Simulation summary

Q: What does r2SCAN meta-GGA give for ZrMnSi (Pnma)?
A: The energy of the FM state above the lowest magnetic order (collinear or noncollinear) is 71 meV per magnetic atom.

Q: What does r2SCAN meta-GGA give for lead ruthenium oxide (Pb$_{4}$Ru$_{4}$O$_{13}$) (F$\bar{4}$3m, no. 216)?
A: The energy of the FM state above the lowest magnetic order (collinear or noncollinear) is 131 meV per magnetic atom.